Calculated properties

Cu2MgSe6 [Pnnm] by r2SCAN+rVV10 => heat of formation -0.4 eV atom⁻¹
Ta2Se [C2/m, No. 12] by DFT (r2SCAN) => heat of formation -0.5 eV atom⁻¹
Cm2Fe3Ge [R-3m] by DFT (r2SCAN) => heat of formation -0.2 eV atom⁻¹
Mg3PN [R-3, No. 148] by HSE06+D3 => heat of formation -0.8 eV atom⁻¹
Mg2Al3Si5 [Pm] by DFT (r2SCAN) => heat of formation 0.1 eV atom⁻¹
Lu3YC3 [R3c, No. 161] by DFT (r2SCAN) => heat of formation -0.5 eV atom⁻¹
NdSb5O12 [R-3m, No. 166] by DFT (r2SCAN) => heat of formation -1.9 eV atom⁻¹
K5Au(CN)4 [R3m, No. 160] by r2SCAN+rVV10 => heat of formation -0.3 eV atom⁻¹
Cu5Ta3O10 [C2/m, No. 12] by r2SCAN+U => heat of formation -2.0 eV atom⁻¹
La2Ti2O7 [P21] by DFT-PBEsol => heat of formation -3.4 eV atom⁻¹
Ti2Be2C3 [P-3m1, No. 164] by DFT (r2SCAN) => heat of formation -0.7 eV atom⁻¹
SrLaMnNbO6 [Pc] by r2SCAN+U => heat of formation -3.2 eV atom⁻¹
Ag2GeCl6 [P-31m, No. 162] by r2SCAN+rVV10 => heat of formation -0.8 eV atom⁻¹
Cs4PbSi3 [P-43n] by hybrid DFT (HSE06) => heat of formation -0.1 eV atom⁻¹
Hg2AsF6 [P321] by r2SCAN+rVV10 => heat of formation -1.9 eV atom⁻¹
Ca2BiNbO6 [P21/c, No. 14] by DFT (r2SCAN) => heat of formation -2.7 eV atom⁻¹
LiPd2Sn [Fm-3m, No. 225] by DFT (r2SCAN) => heat of formation -0.6 eV atom⁻¹
LiGeS [P-3m1, No. 164] by DFT (r2SCAN) => heat of formation -0.9 eV atom⁻¹
Ba3La4O9 [R3, No. 146] by DFT (r2SCAN) => heat of formation -3.3 eV atom⁻¹
MoAs2Te2 [P63/mmc, No. 194] by r2SCAN+rVV10 => heat of formation -0.2 eV atom⁻¹
monoclinic sodium antimony disulfide [C2/c, No. 15] by r2SCAN+rVV10 => heat of formation -0.8 eV atom⁻¹
LiMgVO4 [Imma, No. 74] by r2SCAN+U => heat of formation -2.7 eV atom⁻¹
D022-TiGa3 [I4/mmm] by DFT (r2SCAN) => heat of formation -0.4 eV atom⁻¹
Ag7Mg3Co7Pt3Au6O26 [R3] by r2SCAN+U => heat of formation -1.0 eV atom⁻¹
Y3CO [C2/m, No. 12] by DFT (r2SCAN) => heat of formation -1.5 eV atom⁻¹
Ni2RhIr2 [C2/m, No. 12] by DFT (r2SCAN) => heat of formation 0.0 eV atom⁻¹
Ag4AsTe4I [I-4, No. 82], NM calculation by DFT (r2SCAN) => heat of formation -0.1 eV atom⁻¹
Zr2Nb2Zn [P4/mmm] by DFT (r2SCAN) => heat of formation -0.1 eV atom⁻¹
Co3GeSi5 [Imm2] by DFT (r2SCAN) => heat of formation -0.3 eV atom⁻¹
CsAlO2 (cesium aluminate) [Fd-3m, No. 227] by DFT (r2SCAN) => heat of formation -2.8 eV atom⁻¹
Al16SiAs15 [I-43m] by DFT (r2SCAN) => heat of formation -0.5 eV atom⁻¹
K5Na2LiSi8 [P21, No. 4] by DFT (r2SCAN) => heat of formation -0.1 eV atom⁻¹